crystal & case & method & remark & result \\
\hline
amorphous SiO$_{2}$ surface with an OH density of 4.1 nm⁻² & reaction OctPO3H2 → C8H18O3P* + H* (by O-H scission, opening one of the surface's Si-O bonds; OctPO3H2 = octylphosphonic acid), cell footprint 2.90 nm², gas pressure set to 10 Pa & transition-state theory on ωB97M-V//r2SCAN+rVV10 & r2SCAN+rVV10 missed its lab check on sticking probabilities; a lower path may exist; one patch of a glass that a learned potential made; the product can fall back, so it assumes a further step that takes 1 s; the slab has a lower form & lg(r$_{net}$ / s⁻¹) per site, competing pathways excluded, T = 150 °C 2.0; lg(r$_{net}$ / s⁻¹) per site, competing pathways excluded, T = 250 °C 0.8; lg(r$_{net}$ / s⁻¹) per site, competing pathways excluded, T = 350 °C -2.1; lg(r$_{net}$ / s⁻¹) per site, competing pathways excluded, T = 450 °C -4.3 \\
clean W(110) & reaction Ta(NMe2)5 → Ta(NMe2)4* + NMe2* (Ta(NMe2)5 = pentakis(dimethylamido)tantalum) at a full inhibitor layer of (dimethylamino)trimethylsilane (bound by SiMe3(NMe2) → SiC5H14N* + ½ H2; 2.0 per nm²), cell footprint 1.48 nm², gas pressure set to 10 Pa & transition-state theory on r2SCAN+rVV10 & not checked against measurements; a product has no bond to the surface, and might desorb; the inhibitors move aside, over an unknown barrier; with estimated vibrations & lg(r$_{net}$ / s⁻¹) per site, competing pathways excluded, T = 150 °C -31.3; lg(r$_{net}$ / s⁻¹) per site, competing pathways excluded, T = 250 °C -26.5; lg(r$_{net}$ / s⁻¹) per site, competing pathways excluded, T = 350 °C -23.4 \\
bare Mo(110) & reaction SiH2(NEt2)2 → SiH(NEt2)2* + H* (SiH2(NEt2)2 = bis(diethylamino)silane) at a full inhibitor layer of (dimethylamino)trimethylsilane (bound by SiMe3(NMe2) → SiC5H14N* + ½ H2; 2.0 per nm²), less one molecule per cell,, 1.54 nm² cell, gas at 10 Pa & transition-state theory on rev-vdW-DF2//r2SCAN+rVV10 & not checked against measurements; assumes that the H is carried off; with estimated vibrations & lg(r$_{net}$ / s⁻¹) per site, competing pathways excluded, T = 150 °C 4.3; lg(r$_{net}$ / s⁻¹) per site, competing pathways excluded, T = 250 °C 4.2; lg(r$_{net}$ / s⁻¹) per site, competing pathways excluded, T = 350 °C 4.2 \\
HfO$_{2}$ (amorphous, bare surface) & reaction [C2H6N]* + MoO2Cl2 → Cl* + [C2H6N]MoO2Cl at a full inhibitor layer of (dimethylamino)trimethylsilane (bound by SiMe3(NMe2) → SiC3H9* + C2H6N*; 0.8 per nm²), cell footprint 1.19 nm², gas pressure set to 10 Pa & transition-state theory on optB88-vdW//r2SCAN+rVV10 & not checked against measurements; from a constrained structure, not a true saddle; in the adsorbed product the ligand only bridges to the surface; one patch of a glass that a learned potential made; with estimated vibrations & lg(r$_{net}$ / s⁻¹) per site, competing pathways excluded, T = 250 °C 0.2; lg(r$_{net}$ / s⁻¹) per site, competing pathways excluded, T = 400 °C 0.5; lg(r$_{net}$ / s⁻¹) per site, competing pathways excluded, T = 550 °C 0.4 \\
amorphous TiO2 with 4.1 OH per nm² & reaction BuSH → SBu* + H* (by S-H scission; BuSH = butanethiol), 1.46 nm² cell, gas at 10 Pa & transition-state theory on optB88-vdW//r2SCAN+rVV10 & r2SCAN+rVV10 missed its lab check on sticking probabilities; one patch of a glass that a learned potential made; the product can fall back, so it assumes a further step that takes 1 s; the product is barely a minimum; with estimated vibrations & lg(r$_{net}$ / s⁻¹) per site, competing pathways excluded, T = 150 °C -6.0; lg(r$_{net}$ / s⁻¹) per site, competing pathways excluded, T = 250 °C -7.4; lg(r$_{net}$ / s⁻¹) per site, competing pathways excluded, T = 350 °C -8.6; lg(r$_{net}$ / s⁻¹) per site, competing pathways excluded, T = 450 °C -9.4 \\
amorphous Ta2O5 with 4.7 OH per nm² & reaction Ru(C6H6)(chd) → Ru(C6H6)* + chd (Ru(C6H6)(chd) = (benzene)(1,3-cyclohexadiene)ruthenium), 1.27 nm² cell, gas at 10 Pa & transition-state theory on r2SCAN+rVV10 & this method missed its lab check on sticking probabilities; a lower path may exist; one patch of a glass that a learned potential made; the saddle may be that of another motion; the slab has a lower form; with estimated vibrations & lg(r$_{net}$ / s⁻¹) per site, competing pathways excluded, T = 150 °C -16.6; lg(r$_{net}$ / s⁻¹) per site, competing pathways excluded, T = 250 °C -13.7; lg(r$_{net}$ / s⁻¹) per site, competing pathways excluded, T = 350 °C -11.7; lg(r$_{net}$ / s⁻¹) per site, competing pathways excluded, T = 450 °C -10.3 \\
bare TiN(100) & reaction MoOCl4 → MoOCl3* + Cl* at a full inhibitor layer of pyridine (bound by pyridine → C5H4N* + ½ H2; 4.5 per nm²), less one molecule per cell,, 1.78 nm² cell, gas at 10 Pa & transition-state theory on rev-vdW-DF2//r2SCAN+rVV10 & not checked against measurements; no saddle was found; the product can fall back, so it assumes a further step that takes 1 s; the products lie above the transition state; with estimated vibrations & lg(r$_{net}$ / s⁻¹) per site, competing pathways excluded, T = 250 °C -3.2; lg(r$_{net}$ / s⁻¹) per site, competing pathways excluded, T = 400 °C -2.5; lg(r$_{net}$ / s⁻¹) per site, competing pathways excluded, T = 550 °C -2.5 \\
amorphous Al2O3 with 7.2 OH per nm² & reaction O-H* + Ru(PhEt)(Et-chd) → O-Ru(PhEt)(Et-chd·H)* (Ru(PhEt)(Et-chd) = (1-ethyl-1,4-cyclohexadiene)(ethylbenzene)ruthenium), 1.11 nm² cell, gas at 10 Pa & transition-state theory on optB88-vdW//r2SCAN+rVV10 & r2SCAN+rVV10 missed its lab check on sticking probabilities; a lower path may exist; crowded by its periodic images; one patch of a glass that a learned potential made; the product can fall back, so it assumes a further step that takes 1 s; the slab has a lower form & lg(r$_{net}$ / s⁻¹) per site, competing pathways excluded, T = 150 °C -12.2; lg(r$_{net}$ / s⁻¹) per site, competing pathways excluded, T = 250 °C -12.0; lg(r$_{net}$ / s⁻¹) per site, competing pathways excluded, T = 350 °C -12.7; lg(r$_{net}$ / s⁻¹) per site, competing pathways excluded, T = 450 °C -13.2 \\
a-Si$_{3}$N$_{4}$ with an areal density of 4.3 per nm² for NH$_{2}$ and 4.3 per nm² for NH & reaction N-H* + HfCp(OMe)3 → N-Hf(C5H5)(OMe)2* + MeOH (HfCp(OMe)3 = (cyclopentadienyl)trimethoxohafnium) at a full inhibitor layer of acetylacetone (enol) (bound by Hacac + NH2* → C5H7O2* + NH3; 3.4 per nm²), less one molecule per cell,, cell footprint 1.16 nm², gas pressure set to 10 Pa & transition-state theory on ωB97M-V//r2SCAN+rVV10 & not checked against measurements; its edge-sharing tetrahedra may be unusually reactive; one patch of a glass that a learned potential made; the slab has a lower form; with estimated vibrations & lg(r$_{net}$ / s⁻¹) per site, competing pathways excluded, T = 150 °C -15.7; lg(r$_{net}$ / s⁻¹) per site, competing pathways excluded, T = 250 °C -13.9; lg(r$_{net}$ / s⁻¹) per site, competing pathways excluded, T = 350 °C -12.6 \\
clean Ru(0001) & reaction AlH3(NMe3) → AlH2(NMe3)* + H* (AlH3(NMe3) = trihydrido(trimethylamine)aluminium) at a full inhibitor layer of aniline (bound by aniline → C6H6N* + ½ H2; 1.9 per nm²), less one molecule per cell,, cell footprint 1.57 nm², gas pressure set to 10 Pa & transition-state theory on optB88-vdW//r2SCAN+rVV10 & not checked against measurements; assumes that the H is carried off; with estimated vibrations & lg(r$_{net}$ / s⁻¹) per site, competing pathways excluded, T = 150 °C 4.4; lg(r$_{net}$ / s⁻¹) per site, competing pathways excluded, T = 250 °C 4.4; lg(r$_{net}$ / s⁻¹) per site, competing pathways excluded, T = 350 °C 4.3 \\
clean Pt(111) & reaction Ru(tmm)(CO)3 → Ru(tmm)(CO)2* + CO* (Ru(tmm)(CO)3 = tricarbonyl(trimethylenemethane)ruthenium) at a full inhibitor layer of acetylacetone (enol) (bound by Hacac → C5H7O2* + ½ H2; 2.4 per nm²), less one molecule per cell,, cell footprint 1.67 nm², gas pressure set to 10 Pa & transition-state theory on rev-vdW-DF2//r2SCAN+rVV10 & not checked against measurements; the product can fall back, so it assumes a further step that takes 1 s; with estimated vibrations & lg(r$_{net}$ / s⁻¹) per site, competing pathways excluded, T = 150 °C -2.1; lg(r$_{net}$ / s⁻¹) per site, competing pathways excluded, T = 250 °C -1.4; lg(r$_{net}$ / s⁻¹) per site, competing pathways excluded, T = 350 °C -1.0 \\
Si(100)-(2×1) with two H per dimer, one on each dimer atom & reaction MoCp2H2 → MoH(C5H5)2* + H* (opening one of the surface's Si-Si bonds; MoCp2H2 = bis(cyclopentadienyl)dihydridomolybdenum), cell footprint 1.18 nm², gas pressure set to 10 Pa & transition-state theory on HSE06-D3(BJ)//r2SCAN+rVV10 & r2SCAN+rVV10 missed its lab check on sticking probabilities; the product can fall back, so it assumes a further step that takes 1 s & lg(r$_{net}$ / s⁻¹) per site, competing pathways excluded, T = 150 °C -10.6; lg(r$_{net}$ / s⁻¹) per site, competing pathways excluded, T = 250 °C -8.8; lg(r$_{net}$ / s⁻¹) per site, competing pathways excluded, T = 350 °C -8.9; lg(r$_{net}$ / s⁻¹) per site, competing pathways excluded, T = 450 °C -9.5 \\
clean Cu(111) & reaction HfCp(NMe2)3 → C11H22HfN3* + H* (by C-H scission; HfCp(NMe2)3 = (cyclopentadienyl)tris(dimethylamido)hafnium) at a full inhibitor layer of pyridine (bound by pyridine → C5H4N* + ½ H2; 4.7 per nm²), less one molecule per cell,, cell footprint 1.48 nm², gas pressure set to 10 Pa & transition-state theory on r2SCAN+rVV10 & not checked against measurements; a product has no bond to the surface, and might desorb; assumes that the H is carried off; with estimated vibrations & lg(r$_{net}$ / s⁻¹) per site, competing pathways excluded, T = 150 °C -9.3; lg(r$_{net}$ / s⁻¹) per site, competing pathways excluded, T = 250 °C -8.1; lg(r$_{net}$ / s⁻¹) per site, competing pathways excluded, T = 350 °C -7.1 \\
native oxide of Co metal (wurtzite CoO(0001) model, 5.7 bridging OH groups per nm²) & reaction [C2H3O2]* + Hf(NMe2)4 → NMe2* + [C2H3O2]Hf(NMe2)3* (Hf(NMe2)4 = tetrakis(dimethylamido)hafnium) at a full inhibitor layer of acetic acid (bound by AcOH + OH* → C2H3O2* + H2O; 5.7 per nm²), less one molecule per cell,, cell footprint 1.40 nm², gas pressure set to 10 Pa & transition-state theory on r2SCAN+rVV10 & not checked against measurements; from a constrained structure, not a true saddle; other bonds change too; the product can fall back, so it assumes a further step that takes 1 s; the top may be a constrained point on the way into the layer; with estimated vibrations & lg(r$_{net}$ / s⁻¹) per site, competing pathways excluded, T = 150 °C -20.5; lg(r$_{net}$ / s⁻¹) per site, competing pathways excluded, T = 250 °C -18.2; lg(r$_{net}$ / s⁻¹) per site, competing pathways excluded, T = 350 °C -18.1 \\
Si$_{0.5}$Ge$_{0.5}$(100)-p(2×2) (bare surface, buckled dimers) & reaction PH3 → PH2* + H*, cell footprint 1.22 nm², gas pressure set to 10 Pa & transition-state theory on optB88-vdW//r2SCAN+rVV10 & r2SCAN+rVV10 missed its lab check on sticking probabilities; a by-product's leaving isn't counted; a lower path may exist; one random arrangement of the alloy; the product can fall back, so it assumes a further step that takes 1 s & lg(r$_{net}$ / s⁻¹) per site, competing pathways excluded, T = 150 °C 4.1; lg(r$_{net}$ / s⁻¹) per site, competing pathways excluded, T = 250 °C 1.6; lg(r$_{net}$ / s⁻¹) per site, competing pathways excluded, T = 350 °C -0.4; lg(r$_{net}$ / s⁻¹) per site, competing pathways excluded, T = 450 °C -1.9 \\
hydroxylated monoclinic ZrO$_{2}$ ($\bar{1}$11) surface with a bridging OH density of 4.5 nm⁻² & reaction O-H* + MoO2Cl2 → O-MoO2Cl* + HCl at a full inhibitor layer of trimethoxy(propyl)silane (bound by Si(nPr)(OMe)3 + H* → SiC5H13O2* + CH4O; 2.3 per nm²), less one molecule per cell,, cell footprint 1.33 nm², gas pressure set to 10 Pa & transition-state theory on HSE06-D3(BJ)//r2SCAN+rVV10 & not checked against measurements; an unconfirmed saddle; with estimated vibrations & lg(r$_{net}$ / s⁻¹) per site, competing pathways excluded, T = 250 °C 4.2; lg(r$_{net}$ / s⁻¹) per site, competing pathways excluded, T = 400 °C 4.2; lg(r$_{net}$ / s⁻¹) per site, competing pathways excluded, T = 550 °C 4.1 \\
a-MoO$_{3}$ surface (4.1 OH nm⁻²) representing the native oxide of molybdenum & reaction H2 → H* + H*, cell footprint 1.46 nm², gas pressure set to 10 Pa & transition-state theory on ωB97M-V//r2SCAN+rVV10 & r2SCAN+rVV10 missed its lab check on barriers; one patch of a glass that a learned potential made; the product can fall back, so it assumes a further step that takes 1 s; with estimated vibrations & lg(r$_{net}$ / s⁻¹) per site, competing pathways excluded, T = 150 °C -23.3; lg(r$_{net}$ / s⁻¹) per site, competing pathways excluded, T = 250 °C -21.0; lg(r$_{net}$ / s⁻¹) per site, competing pathways excluded, T = 350 °C -19.5; lg(r$_{net}$ / s⁻¹) per site, competing pathways excluded, T = 450 °C -18.4 \\
clean Rh(111) & reaction HfCl4 → HfCl3* + Cl*, cell footprint 0.99 nm², gas pressure set to 10 Pa & transition-state theory on r2SCAN+rVV10 & this method missed its lab check on sticking probabilities; r2SCAN+rVV10's magnetism here may be an artefact; the product can fall back, so it assumes a further step that takes 1 s & lg(r$_{net}$ / s⁻¹) per site, competing pathways excluded, T = 150 °C -0.7; lg(r$_{net}$ / s⁻¹) per site, competing pathways excluded, T = 250 °C -0.4; lg(r$_{net}$ / s⁻¹) per site, competing pathways excluded, T = 350 °C -0.3; lg(r$_{net}$ / s⁻¹) per site, competing pathways excluded, T = 450 °C -0.2 \\